- trigonal Mg6TeSe5 (P31m): DFT (PBEsol) electron effective mass m* 0.18 m_e
- monoclinic BaSeS (Cc): PBE+D3 electron effective mass m* 0.30 m_e
- tetragonal AuBr (P4_2/ncm), isolated sheet, 3 layers: DFT-LDA electron effective mass m* 0.74 m_e
- rhombohedral CdK4AsP (R3m): DFT-LDA electron effective mass m* 0.23 m_e
- trigonal ScGe2SbS5 (P3m1), isolated sheet, 1 layer: MS2 electron effective mass m* 0.90 m_e
- molybdomenite (PbSeO3), isolated sheet, 1 layer: DFT-LDA electron effective mass m* 2.86 m_e
- orthorhombic B6P4SbAs (C222): DFT-LDA electron effective mass m* 0.35 m_e
- Cd4S3Te (Pmm2): PW91 electron effective mass m* 0.08 m_e
- InS (P63/mmc), sheet, 1 layer: r²SCAN+rVV10 electron effective mass m* 0.25 m_e
- monoclinic Ga3Al3As4Sb2 (Cm): DFT (PBE) electron effective mass m* 0.05 m_e
- Zr2SnPtS8 (C2/m): optB88-vdW electron effective mass m* 0.59 m_e
- tetragonal ZrHfGe2O8 (I-4): DFT-LDA electron effective mass m* 0.75 m_e
- monoclinic BiSbSeTe2 (P2/m), isolated sheet, 2 layers: r²SCAN+D3(BJ) electron effective mass m* 0.10 m_e
- orthorhombic Zr3Hf3Si2O16 (F222): r2SCAN meta-GGA electron effective mass m* 2.31 m_e
- monoclinic Al6AsP2Sb3 (Cm): DFT (PBEsol) electron effective mass m* 0.14 m_e
- Hf4ZrSe10 (C2/m), sheet, 1 layer: PBE+D3(BJ) (remark: doubtful) electron effective mass m* 0.32 m_e